monoclinic hafnium(IV) oxide, Y_{Hf}–Cu_{i} complex; DFT-r2SCAN; metastable E(0/−) - E_VBM 4.34 eV; metastable E(−/2−) - E_VBM 4.03 eV